Simulation summary

TaAg3 in No. 139 (constrained to the TaPd3 lattice) was studied in r²SCAN+SOC, where its computed band gap equals 0.00 eV. Within HSE, TlNiAlF6 in P312 (remark: doubtful: two programs disagree under PBEsol) is found to have a computed band gap of 5.95 eV.